DFT results

Compound, Symmetry, System, Functional, Work function [eV]
Co3Be4B2, P-62m, "(30-32) surface, no spin", r2SCAN, 4.91